formula  symmetry  system  method  remark  result
ordered Mg0.25Zn0.75Se  P-43m  chromium-for-zinc substitution, ordered alloy  r²SCAN  -  dNN(Cr–Se) at q = -1 2.56 Å; off-center distance of the Cr dopant, charge state -1 0.02 Å
fluorine-passivated Ge(100)-2×1 surface with one fluorine atom on each dimer atom  -  etch step (*Ge)GeF3 + HCl(g) → *GeH + GeClF3(g) (HCl breaking the last Ge-Ge back bond; once the site has reacted with 2 F2), cell area 1.28 nm²  transition-state theory on rev-vdW-DF2//r²SCAN+rVV10  r2SCAN+rVV10 missed its lab check on barriers; other bonds change too  log10 of the elementary-step rate per free surface site in s⁻¹ from the gas at p = 1 Torr and T = 25 °C -16.1; log10 of the elementary-step rate per free surface site in s⁻¹ from the gas at p = 1 Torr and T = 250 °C -8.2; log10 of the elementary-step rate per free surface site in s⁻¹ from the gas at p = 1 Torr and T = 600 °C -3.8; log10(k/s⁻¹) for barrier crossing from the adsorbed state at 25 °C -11.5; log10(k/s⁻¹) for barrier crossing from the adsorbed state at 250 °C -1.3; log10(k/s⁻¹) for barrier crossing from the adsorbed state at 600 °C 4.1
GaN  -  defect pair of a germanium-for-gallium substitution and a lithium-for-gallium substitution, charge 0, spin 1/2, about Cs symmetry, nucleus: N with 4 Ga at 1.95 Å, 2.99 Å from the atom with the most spin  r²SCAN on HSE06 geometries  in a test radical the isotropic part was over 25% off the all-electron value  isotropic ¹⁴N hfcc 4.61 MHz; ¹⁴N anisotropic hyperfine constant b (A∥ = a + 2b) 2.89 MHz
fluorinated monoclinic HfO2(001), with 7.6 bridging F per nm²  -  recoil ejection of O from the surface, kick 50° from the outward normal at a random open azimuth to the O atom, which has 2 O-Hf bonds to the surface and lies 0.21 Å below the highest atom, 1.06 nm² cell at 0 K, one trajectory after a recoil of 16.74 eV  r²SCAN molecular dynamics  -  atomic-sphere-projected spin magnetic moment of the oxygen at 5.84 fs into the trajectory 0.00 μB; atomic-sphere-projected spin magnetic moment of the oxygen at 12.24 fs into the trajectory 0.00 μB; atomic-sphere-projected spin magnetic moment of the oxygen at 20.28 fs into the trajectory 0.80 μB; atomic-sphere-projected spin magnetic moment of the oxygen at 32.16 fs into the trajectory 1.04 μB; atomic-sphere-projected spin magnetic moment of the oxygen at 47.57 fs into the trajectory 1.22 μB; atomic-sphere-projected spin magnetic moment of the oxygen at 63.66 fs into the trajectory 1.30 μB
orthorhombic Sb2Se3  Pnma  interstitial Ni, in the growth that favours it most, with chemical potentials relative to the elements of -0.44 eV for Ni  r²SCAN+rVV10 with HSE06 band edges  a lower state may be missing; not checked against measurements  formation energy at the VBM for charge state +2 0.06 eV; formation energy at the VBM for charge state +1 0.29 eV; formation energy at the VBM for charge state 0 0.95 eV; E_form (EF at midgap) 0.95 eV
AlN  -  defect pair of a sulfur-for-nitrogen substitution and a silicon-for-aluminum substitution, charge 0, atom: S with 3 Al at 2.20 to 2.24 Å and 1 Si at 2.50 Å, part of the defect  HSE06 ΔSCF on r²SCAN geometries  such values missed their lab check, which had only other elements  S 2p binding energy minus that of sulfur substituting for nitrogen in charge state +1 -0.94 eV
α-cristobalite SiO2(101) surface with 4.9 single silanol groups per nm²  -  band of the Si-O stretch of OH bonded to Hf and Si (one mode per cell) at the reacting site after the step O-HfCl3* + H2Se → O-HfCl2(SeH)* + HCl (earlier: HfCl4 binds at O-H and loses Cl as HCl), 1.6 nm² surface cell  GGA-PBEsol  the product may have lower forms  average interatomic distance in the bonds that stretch 1.688 Å
the reaction Ti(N(CH3)2)2Cl2* → Ti(CH3NCH2)(N(CH3)2)Cl2* + H* on Si-terminated C54-TiSi2(111) precovered with 13.9 H per nm²  -  1.36 nm² cell  RPBE//rev-vdW-DF2  the surface itself rearranges; may include a further rebuilding of the surface; it binds differently on the clean surface  transition-state energy relative to that on the clean surface, both referenced to the gas phase 0.47 eV
amorphous In-Ga oxide (In:Ga = 1:5)  -  O atom (neighbours Ga at 1.81 Å (which has 4 O), Ga at 1.92 Å (3 O), In at 2.12 Å (5 O); 2.17 Å from the defect) at an O vacancy (charge 0; the missing O was bonded to 4 Ga; nearest metals Ga at 1.3 Å, Ga at 1.6 Å, Ga at 2.3 Å, Ga at 2.3 Å and Ga at 3.4 Å)  r²SCAN with a full core hole  such values missed their lab check; a learned potential made the glass  O K-edge onset energy relative to that of the same atom in the defect-free cell -0.05 eV; O K-edge XANES centroid shift (same atom, with defect minus without) -0.65 eV
4H-CSi  -  defect pair of carbon on the silicon site and a gallium-for-silicon substitution, 4H polytype, charge 0, Cs symmetry, local vibrational mode: the 2nd highest of 3, in a phonon gap  r²SCAN  its lab check passed, but had no case like this  vibrational frequency in the harmonic approximation 670 cm⁻¹; vibrational frequency in the harmonic approximation with the defect's C labelled as ¹³C rather than ¹²C 667 cm⁻¹
amorphous ternary oxide containing gallium and zinc in a mole ratio of 2 to 1  -  Ga atom (bonded to 4 O; 1.85 Å from the defect) at an O vacancy (charge +2; the missing O was bonded to 2 Ga and 1 Zn; nearest metals Ga at 1.9 Å, Ga at 2.0 Å, Zn at 2.0 Å, Zn at 3.2 Å and Ga at 3.3 Å)  r²SCAN  such values missed their lab check; a learned potential made the glass; includes a lasting rearrangement of the glass  ⁷¹Ga quadrupolar coupling constant C_Q -15.1 MHz; asymmetry ηQ of the quadrupole coupling tensor 0.68
Mg/Si co-substituted GaN in the layered hexagonal phase, kept flat, with cation-site fractions of 8.33% and 8.33%, respectively  -  lattice-matched in plane to wurtzite (0001), biaxially strained by -2%, one SQS supercell (Ga40Mg4Si4N48)  r²SCAN+rVV10  -  mean net Bader charge of Ga 1.68 e; mean net Bader charge of Mg 1.70 e; mean net Bader charge of Si 3.15 e; mean net Bader charge of N -1.81 e
reaction Mo((CH3)3CN)2(N(CH3)2)2* → Mo((CH3)3CN)2(N(CH3)2)* + N(CH3)2* on Si-terminated tetragonal MoSi2(112) precovered with 1.8 (CH3)3CN per nm²  -  supercell area of 1.65 nm²  r²SCAN+rVV10//rev-vdW-DF2  the same calculation in rev-vdW-DF2 missed its lab check on clean surfaces' barriers; the barrier may be far too high, as the path may not begin at the reactant's lowest pose; the surface itself rearranges; the layer rearranges into a higher form than its reference, and a lower one may exist; the clean surface was searched harder than the layer  transition-state energy relative to that on the clean surface, both referenced to the gas phase 2.00 eV
hydrogenated amorphous silicon, with 10% H (modelled as H12Si108)  -  reaction Si-H + CH3OH → Si-OCH3 + H2 of one molecule with one Si-H bond, at one 1.49 Å bond picked for a low product, with the attacked Si bonded to 1 H and 3 Si, and the leaving H to 1 Si  rev-vdW-DF2 on r²SCAN+rVV10 geometries  the same calculation in r2SCAN+rVV10 missed its lab check on reaction energies; a learned potential made the glass; some cells of the glass have a lower form  reaction energy (relative to the gas-phase molecule and pristine glass, by-product in the gas phase, negative if exothermic) -0.79 eV
fcc Al Σ19(331)[1-10] STGB containing a solute Mg atom  -  area per solute atom of 0.87 nm²  GGA-PBEsol  only its sign in r2SCAN was checked against measurements  ΔW_sep per solute atom (Rice-Wang), solute at the most stable site of either fracture surface, negative for embrittlement -0.27 eV
reaction SiH3CH3* → CH3* + SiH3* on Si-terminated PtSi(011) (axes b < a < c) precovered with 6.3 Cl per nm²  -  supercell area of 1.58 nm²  RPBE//rev-vdW-DF2  the surface itself rearranges; only an estimate, as no saddle converged  activation barrier for the back reaction starting from separately adsorbed products 1.73 eV
ZnTe  F-43m  Sn on Zn's site, in its lowest form at each charge  DD-r²SCAN  not checked against measurements  isotropic elastic dipole in charge state +1 with the Fermi level at the VBM (positive for lattice expansion) 8.2 eV
OZn  -  defect pair of a silver-for-zinc substitution and a vacant zinc site, charge -2, spin 1/2, about Cs symmetry, nucleus: Zn with 4 O at 1.89 to 1.99 Å, 3.19 Å from the atom with the most spin, mean of 2 alike  r²SCAN on HSE06 geometries  the isotropic part lacks core polarization  isotropic part of the zinc-67 hyperfine coupling -8.10 MHz; axial component (A∥ − A_iso)/2 of the ⁶⁷Zn hyperfine tensor -1.08 MHz
HfZrO4  Pc  Al on Hf's site next to Ti on Hf's site, polar orthorhombic phase, Hf and Zr in alternate (001) planes, charge 0, spin 1/2, about C1 symmetry, nucleus: Zr with 7 O at 2.05 to 2.34 Å, 3.57 Å from the atom with the most spin  HSE  a lower, rearranged state exists  ⁹¹Zr nuclear quadrupole coupling constant (NQCC) -27.7 MHz; asymmetry of the EFG tensor 0.81; Voronoi atomic spin population ρ -0.001 electrons; l = 0 projected spin population in the atom's PAW sphere -0.001 electrons; d-orbital spin population in the atom's PAW sphere -0.001 electrons
the third transition state in the aqueous oxidation of the Si-H bond of Si(SiH3)(SnH3)(OH)-H (a cluster model of SiGeSn) by peracetic acid  -  3 further explicit waters, etchant at 1 mol/L, multistep oxidation; at this point: H-O forms, Si-H breaks, O-O breaks and 3 H transfers  ωB97M-V/SMD//B3LYP-D4  -  Si–H(leaving group) Wiberg bond index 0.58; intrinsic atomic orbital (IAO) charge on the Si center 0.74 e; IAO partial charge of the leaving hydrogen atom -0.15 e
reaction MoO2Cl2(g) + 5 N2H4(g) → MoN(s) + 7 H2(g) + 9/2 N2(g) + 2 HCl(g) + 2 H2O(g)  -  -  optB88-vdW//rev-vdW-DF2  this method missed its lab check, putting depositions too far uphill  ΔEel for the reaction -1.99 eV; reaction free energy at 200 °C with each gas at 1 bar -9.68 eV; reaction free energy at 300 °C with each gas at 1 bar -10.86 eV; reaction free energy at 400 °C with each gas at 1 bar -12.07 eV
single bismuth atom on the (0001) face of ruthenium  -  -  transition-state theory on PBEsol with r²SCAN+rVV10's prefactor  the same calculation in r2SCAN+rVV10 missed its lab check on barriers; only a scale, as the barrier is under 3 kT  per-path rate constant for hopping in the lowest-barrier direction at 250 °C 1e+11 s⁻¹; per-path rate constant for hopping in the lowest-barrier direction at 400 °C 1.7e+11 s⁻¹
gaseous Cu(acac)(NMe3)  -  name: (acetylacetonato)(trimethylamine)copper  G0W0@ωB97X-D3(BJ)//ωB97X-D3(BJ)  not checked against measurements  ionisation energy of occupied level 19, counted from the highest, degenerate levels grouped 15.5 eV; ionisation energy of occupied level 20, counted from the highest, degenerate levels grouped 16.6 eV; ionisation energy of occupied level 21, counted from the highest, degenerate levels grouped 16.6 eV; ionisation energy of occupied level 22, counted from the highest, degenerate levels grouped 17.2 eV; ionisation energy of occupied level 23, counted from the highest, degenerate levels grouped 18.5 eV; ionisation energy of occupied level 24, counted from the highest, degenerate levels grouped 20.5 eV
magnesium and niobium co-doped HfO2, antipolar orthorhombic phase (Pbca), at 3.12% and 6.25% of cation sites, respectively  -  0 GPa, Hf29Nb2MgO64 quasirandom supercell, single configuration  GGA-PBEsol  not checked against measurements  energy above the polar orthorhombic phase (Pca2_1) -15.8 meV per formula unit
clean MnO(100) surface  -  reaction Mn* + WF6(g) → [1 W in Mn's place, with 4 F adsorbed]* + MnF2(g) at a top Mn atom (originally bonded to 5 O), 1.35 nm² supercell  RPBE//r²SCAN+rVV10  not checked against measurements; the new atom lies far from the old one's site  energy of reaction for the conversion -1.33 eV
bare β-Ga2O3(010)  -  ordered monolayer of the amine C10H6F17N (R-NH2 → RNH2*, R = 1H,1H,2H,2H-perfluorodecyl), 1.46 molecules per nm², 1 per cell  rev-vdW-DF2  this kind of calculation missed its lab check; such tilts were far too large  tail-group tilt (from surface normal) 75 deg
amorphous WO3  -  reaction W-O + NH3 → W-NH2 + H-O of one molecule with one W-O bond, at one 1.7 Å bond picked as typical, with the attacked W bonded to 5 O, and the leaving O to 1 W  r²SCAN on r²SCAN+rVV10 geometries  not checked against measurements; a learned potential made the glass; its cells are open ones, with large voids; the search is unsure in glasses with a metal  initial-state energy (molecule next to the bond) referenced to the free gas and the bare glass -1.10 eV
amorphous In-Ga-Zn-O (In:Ga:Zn = 1:3:6)  -  Ga atom (bonded to 5 O; 3.55 Å from the defect) at interstitial H (charge -1; as H on metal; nearest metals Zn at 1.6 Å, In at 2.2 Å, Zn at 2.6 Å, Ga at 2.7 Å and Ga at 3.1 Å)  r²SCAN  such values missed their lab check; a learned potential made the glass; usually not the lowest form at this charge; includes a lasting rearrangement of the glass  ⁷¹Ga quadrupolar coupling constant C_Q 14.7 MHz; asymmetry ηQ of the quadrupole coupling tensor 0.51
aqueous oxidation of the Ge-H bond of Ge(GeH3)3-H (a cluster model of germanium) by H2O2 with F⁻  -  3 extra waters included explicitly, relative to the preassociated etchant at 1 M, single-step oxidation path  B3LYP-D4/C-PCM  this method missed its lab check; B3LYP-D4 and ωB97M-V disagree, so the saddle may be misplaced; ωB97M-V's barriers for Ge and SiGe are far above those from measured etch rates  Gibbs energy change at 25 °C on going from the structure at the foot of the ωB97M-V barrier to the one at its top 113.9 kJ/mol
SiH3N(CH3)2 adsorbed on Si-terminated CoSi2(111) precovered with 4.0 (Cp) per nm²  -  1.49 nm² cell  rev-vdW-DF2  an adsorbed state may be short-lived; the layer has a lower arrangement that the search missed  adsorbate net charge from Bader charge analysis 0.01 e; adsorption-induced work function shift Δφ -0.09 eV; harmonic ν_max of the adsorbate 3007 cm⁻¹
antiferrodistortive O3SrTi  -  zinc-for-titanium substitution, spin magnetic moments of 1 and 0 μB in charge states -1 and -2, respectively  HISS + one-dimensional multiphonon theory with HSE06 coupling  one charge is never the lowest (negative U); depends on the cell's size; may include a distortion of the host itself; such values missed their lab check badly, and real capture can be far faster  electron capture cross section by direct multiphonon emission at room temperature for the defect in charge state -1 2.8e-24 cm²
alpha-Al2O3  R-3c  lanthanum-for-aluminum substitution, lowest formation energy configuration for each q  HSE  the supercell may bias an open shell's anisotropy; not checked against measurements  ΔEf (q = +1, EF = E_VBM) at a hydrostatic volume change ΔV/V0 = -1.5% 452 meV; ΔEf (q = +1, EF = E_VBM) at a hydrostatic volume change ΔV/V0 = +1.5% -444 meV; formation enthalpy change of the defect in charge state +1 with -2% equibiaxial strain in the (001) plane, Fermi energy at the valence-band edge 1228 meV; formation enthalpy change of the defect in charge state +1 with +2% equibiaxial strain in the (001) plane, Fermi energy at the valence-band edge -948 meV; E_form(ε = -1%) − E_form(ε = 0), uniaxial σ ∥ [100], q = +1, EF = EV, lowest-energy orientation 187 meV; E_form(ε = +1%) − E_form(ε = 0), uniaxial σ ∥ [100], q = +1, EF = EV, lowest-energy orientation -202 meV